DFT results

We ran r2SCAN+rVV10 on rescaled PBEsol geometries on the densely packed step exposing a triangular microfacet (step B) on the (111) facet of NiSi$_{2}$ (Fm-3m fluorite type, unreconstructed surface, step height of one layer) (remark: this method missed its lab check; not converged with the slab's thickness or the k-mesh) and found that its isolated-step energy per unit length (extrapolated from terrace widths of 4.4 to 14.3 Å) is 96.3 meV/Å.